InAl3P3Sb [R3m], Mg substituting for Al (next to 4 P), 1 in 12 by DFT (LDA) (remark: doubtful: it includes the strain energy of another functional's geometry) → substitution energy E_sub 0.4 eV
In5N2PAs2 [Cm, No. 8], Sb(As) center, 1 in 6 by DFT-PBEsol → substitution energy E_sub 0.7 eV
ramsdellite TiO2, P(O) center (site 1 of 2), 1 in 16 by DFT-PBEsol → substitution energy E_sub 6.6 eV
Ti3Sn [Pm-3m, No. 221], Fe(Ti) center, 1 in 24 by PET-OMat-S (machine-learned potential) → substitution energy E_sub 0.3 eV
Ba4SrAu2O8 [I4/mmm, No. 139], Na(Ba) center, 1 in 12 by SevenNet-l3i5 (machine-learned potential) → substitution energy E_sub 2.5 eV
thortveitite-type Sc2Ge2O7, W(Ge) center, 1 in 6 by DFT-r2SCAN (remark: doubtful: two programs disagree under PBEsol) → substitution energy E_sub 1.2 eV
Ba2AgB2O6 [C2/m, No. 12], Si(B) center, 1 in 6 by DFT-HSE06 → substitution energy E_sub -0.8 eV
ordered Hg0.75Zn0.25S [P-43m, No. 215], Sb(Zn) center, 1 in 4 by DFT (LDA) → substitution energy E_sub 2.8 eV
antifluorite Mg2Ge [Fm-3m], Y substituting for Mg, 1 in 32 by optB86b-vdW (remark: doubtful: it includes the strain energy of another functional's geometry) → substitution energy E_sub -0.3 eV
fct CoPt, Ag(Co) center, 1 in 16 by DFT-r2SCAN → substitution energy E_sub 0.9 eV
Sc6As2Te3Se [P-1], I substituting for Te (site 1 of 2), 1 in 9 by PET-OMAD-S (machine-learned potential) → substitution energy E_sub 0.8 eV
Mg2Zn2S3Se [R3m, No. 160], In(Zn) center (next to 4 S), 1 in 8 by DFT-r2SCAN → substitution energy E_sub 1.7 eV